compound & case & functional & remark & result \\
\hline
clean Nb(110) surface & etch step CCl4(g) → CCl (on 4 Nb) + 3 Cl (each on 3 Nb) (CCl4 breaking its C-Cl bond), 1.23 nm² cell & rev-vdW-DF2//r²SCAN+rVV10 & not checked against measurements & reaction energy (from the separated reactants to the product) -10.40 eV \\
the reaction Al(N(CH3)2)3Cl* → Al(N(CH3)2)3* + Cl* on Al-terminated RuAl(100) & - & RPBE//rev-vdW-DF2 & this method puts whole depositions too far uphill & reaction energy (each species adsorbed separately) -0.22 eV \\
the reaction Mo(NH)Br2* → Mo(HBr)NBr* on Mo/N-terminated β-Mo2N(001) & - & r²SCAN+rVV10//rev-vdW-DF2 & this method puts whole depositions too far uphill & reaction energy (each species adsorbed separately) 1.99 eV \\
dissociation of adsorbed TiCl$_3$ into TiCl$_2$* and Cl* on Si-terminated C54 TiSi$_2$(111) & - & RPBE//rev-vdW-DF2 & this method puts whole depositions too far uphill & reaction energy (each species adsorbed separately) 0.17 eV \\
surface reaction CH$_3$N(CH$_2$)CH$_2$(ads) + O(ads) → CH$_3$N(CH)CH$_2$(ads) + OH(ads) on Mo(110) & - & r²SCAN+rVV10//rev-vdW-DF2 & not checked against measurements & reaction energy (each species adsorbed separately) 0.74 eV \\
bare TiN(100) surface & reaction [C6H6N]* + TiCl4 → Cl* + [C6H6N]TiCl3 at a full inhibitor layer of aniline (bound by aniline → C6H6N* + ½ H2; 4.5 per nm²), 1.78 nm² cell & r²SCAN+rVV10 & not checked against measurements & reaction energy (from the separated reactants to the separated products) 0.18 eV \\
Al(C$_2$H$_5$)$_2$Cl* → Al(C$_2$H$_5$)Cl* + C$_2$H$_5$* on Al/Rh-terminated RhAl(110) & - & optB88-vdW//rev-vdW-DF2 & this method puts whole depositions too far uphill & reaction energy (each species adsorbed separately) -0.13 eV \\
surface reaction CH$_2$CCH$_2$(ads) + O(ads) → CH$_2$CCH(ads) + OH(ads) on Ru(0001) & - & r²SCAN+rVV10//rev-vdW-DF2 & not checked against measurements & reaction energy (each species adsorbed separately) 0.24 eV \\